Computed values

formula  symmetry  functional  enthalpy of formation [eV/atom]
TlRuF₅  C2/c, No. 15  r²SCAN  -2.02
BaAgSbSe₃  P2₁/m, No. 11  r2SCAN+rVV10  -0.95
TaFe₂Pd  P4/mmm, No. 123  r²SCAN  -0.03
Ho₃Os  Pnma, No. 62  r²SCAN  -0.32
Sr₃AgSn₂  Pnma, No. 62  r²SCAN  -0.63
MgCo₃B₂  P6/mmm, No. 191  r²SCAN  -0.18
CaZnSi₂O₆  C2/c, No. 15  r²SCAN  -2.85
YRh₂In  P4/mmm, No. 123  r²SCAN  -0.71